When AlB2-type LuB$_{2}$ in P6/mmm, no. 191 is calculated with DFT (r2SCAN), the bulk elastic modulus is 183 GPa. We ran DFT (r2SCAN) on Al2Si2O7 in P-31m and found that its bulk elastic modulus is 183 GPa. We ran DFT (r2SCAN) on WCo$_{3}$Ni$_{2}$ in P$\bar{6}$2m, no. 189 and found that its bulk elastic modulus is 249 GPa. When Mg$_{13}$NbV$_{6}$F$_{40}$ in Pmmm, no. 47 is calculated with r²SCAN+U, the bulk elastic modulus is 104 GPa.